Compound & Symmetry & Case & Functional & r_min(W–P), charge state q = -1 [Å] & Distance of the W atom from the lattice site, charge -1 [Å] \\
\hline
InAl3P4 & P-43m & W on Al's site, an ordered alloy & HSE06 & 2.43 & 0.01 \\